Computed values

According to DFT (PBE), tin on the gallium site (site 1 of 3) in Ti4Ga3Al (Pmmm) (substitution level 1/12) has a density of states within about 0.4 eV of the Fermi level of 0.728 states/eV per atom. According to rSCAN, NiAsO3 (R3m) (remark: doubtful) has a density of states within about 0.4 eV of the Fermi level of 0.316 states/eV per atom. According to DFT (r2SCAN), the (110) surface of LaOBiTe2 (P4/nmm) (6.4 Å film) has a work function of 3.5 eV. According to DFT (r2SCAN), Ni3Cu3Sn2 (Pm) has an energy of formation of 0.0 eV per atom.